Calculated properties

With HSE06 with spin–orbit coupling, we obtain for electrons as charge carriers in laurionite-type strontium hydroxide iodide a largest ratio of power factor to scattering time at 900 K with a thermopower of at least 100 μV/K in magnitude of 12 ×10¹⁰ W/(m K² s).
Calculations on yttrium orthotantalate (P2_1/c, monoclinic) with r²SCAN yield an average self-force constant of Y of 215 N/m, an average self-force constant of Ta of 492 N/m and an average self-force constant of O of 221 N/m.
Calculations on H2MgO8Se2 (P2_1/c, monoclinic) with r²SCAN yield an rms atomic displacement of magnesium per Cartesian direction at 0 K of 0.054 angstrom, an rms atomic displacement of hydrogen per Cartesian direction at 0 K of 0.138 angstrom, an rms atomic displacement of selenium per Cartesian direction at 0 K of 0.040 angstrom and an rms atomic displacement of oxygen per Cartesian direction at 0 K of 0.067 angstrom.
Calculations on AsBa4BiO (I4mm, tetragonal) with r2SCAN+rVV10 and r2SCAN yield an effective LO phonon energy ħω_LO of 19 meV.